DFT results

At the DFT (r2SCAN) level, a (0 0 1)-oriented tetragonal Ag3Cl2F surface (I4/mmm) shows an E_vac − E_VBM of 6.23 eV.
At the DFT (r2SCAN) level, SrCuSb2O5 (P-31m) shows a ΔEf of -1.67 eV atom⁻¹.
According to r2SCAN+rVV10, monoclinic Hf2Si3Bi2 (P2_1/m) has a net spin moment of 0.00 μB per atom.
According to DFT (r2SCAN), a (1 1 0)-oriented orthorhombic BiNbReO6 surface (Pna2_1) has a surface energy per unit area of 0.88 J/m2.
At the r2SCAN+U level, the (100) surface of Mn2MoF7 (C2) shows an E_vac − E_VBM of 6.86 eV.
At the DFT (r2SCAN) level, tetragonal NbCrCo2 (P4/mmm) shows a cell volume per atom of 13.2 Å³/atom.
According to r2SCAN+rVV10, Be3Sb2P4 (P21212) has a ΔEf of -0.19 eV atom⁻¹.
At the DFT (r2SCAN) level, trigonal GdAlO2 (P-3) shows a calculated density of 7.09 g/cc, an E_hull (compound itself excluded from the hull) of 90 meV/atom, a cohesive energy of the solid of 6.33 eV atom⁻¹ and a DOS at EF of 0.05 per eV per atom.